DFT results

At the GGA-PBEsol level, MoGeSi (#107) (-1.2% biaxial strain in the (110) plane) (remark: doubtful) shows a density of states within about 0.2 eV of the Fermi level of 0.106 states/eV per atom.

According to BLYP, CoIr2Ru (#12) (-0.8% biaxial strain in the (001) plane) has a density of states within about 0.2 eV of the Fermi level of 1.182 states/eV per atom, a mean Fermi velocity of 4.223 10⁵ m/s, a spin polarisation near the Fermi level of -3.98 % and a largest spin moment on one atom of 1.034 μB.

According to PET-OMat-S (machine-learned potential), Sn2NiAg5 (#25) (remark: without LO-TO splitting) has a top optical phonon of 156 cm-1.

At the revPBE level, ZrHf2Y (#25) (+1.2% uniaxial strain along [001]) shows a calculated band gap of 0.00 eV.

At the GGA-PBEsol level, ordered Ge0.125Si0.875 (#215) (-2.25% biaxial strain in the (001) plane) shows a volume of 19.8 Å³/atom.

At the WC level, an atomically thin sheet of ZnCd2Cl6 (remark: without LO-TO splitting) shows a top optical phonon of 261 cm-1.

At the r²SCAN level, an atomically thin sheet of stannic selenide (SnSe2) shows an ionization energy of 6.37 eV.

At the r²SCAN level, Zn5MgO6 (#156) (+1% uniaxial strain along [1-100]) shows a lattice constant a of 3.268 Å, a lattice constant c of 15.55 Å, a density of 5.199 g/cm³, a mean distance to the nearest neighbour of 1.975 Å, a shortest distance from O to its first shell of neighbours of 1.963 Å and a longest distance from O to its first shell of neighbours of 1.989 Å.

At the DFT-LDA level, InSc2N3 (#71) (-3% uniaxial strain along [010], other dimensions held) (remark: doubtful: it includes the strain energy of another functional's geometry) shows an energy relative to the unstrained cell of -11.98 meV/atom.

According to GGA-PBEsol, Al2AsSb (P3m1) (remark: without LO-TO splitting) has a top optical phonon of 368 cm-1.

At the PBE+D3(BJ) level, Si5C3 (R3m) shows a volume of 11.3 Å³/atom.

According to PET-OMat-S (machine-learned potential), Al3GaPSbAs2 (#38) has a volume of 24.4 Å³/atom.

At the GGA-PBE level, GeSiO4 (C2) (+0.8% biaxial strain in the (001) plane) (remark: doubtful) shows a hole mass (harmonic mean over directions) of 3.303 m_e.

When unstrained ScAlO3 (perovskite, Pnma) is measured, the density is 4.28 g/cm³. According to DFT-LDA, scandium orthoaluminate (ScAlO3) (#161) (-0.8% biaxial strain in the (0001) plane) has a lattice constant a of 4.985 Å, a lattice constant c of 13.10 Å, a density of 4.237 g/cm³, a mean distance to the nearest neighbour of 1.888 Å, a shortest distance from O to its first shell of neighbours of 1.854 Å and a longest distance from O to its first shell of neighbours of 2.167 Å.

At the DFT-LDA level, Nb3WTe8 (#44) shows a volume of 25.4 Å³/atom.

According to r²SCAN, an atomically thin sheet of ordered In0.5Ga0.5Te (remark: doubtful) has an ionization energy of 5.64 eV.

According to PET-OMat-S (machine-learned potential), Cd2CaSb2 (#164) has a lowest optical phonon at the zone centre (negative if imaginary) of 44.74 cm⁻¹.

At the SevenNet-l3i5 (machine-learned potential) level, lead disulfide (PbS2) (#140) (+1% biaxial strain in the (100) plane) shows a volume of 24.5 Å³/atom.

According to r²SCAN, CdCs2Se2O6 (#166) (remark: doubtful) has a hole mass (harmonic mean over directions) of 6.453 m_e.

According to PET-MAD-S 1.6 (machine-learned potential), Zn6ZrSrGe3 (#174) has an energy of formation of -0.33 eV/atom.

According to CHGNet 0.3.0 (machine-learned potential), Co2Ti2Ba2As4O (#139) (-1.2% biaxial strain in the (001) plane) has an energy relative to the unstrained cell of 1.794 meV/atom and a mean in-plane stress, positive in tension of -1.187 GPa.

According to GGA-PBE, cubic calcium ruthenium trioxide (on the lattice of SrRuO3) has a density of states within about 0.2 eV of the Fermi level of 0.368 states/eV per atom, a spin polarisation near the Fermi level of -18.19 % and a largest spin moment on one atom of 1.155 μB.

According to GGA-PBEsol, Cu3Ni (#65) has a density of states within about 0.2 eV of the Fermi level of 0.522 states/eV per atom and a mean Fermi velocity of 4.754 10⁵ m/s.

At the PET-OMAD-S (machine-learned potential) level, ordered InAs0.5Sb0.5 (#115) (+1% biaxial strain in the (001) plane) shows an energy relative to the unstrained cell of 1.138 meV/atom and a mean in-plane stress, positive in tension of 0.583 GPa.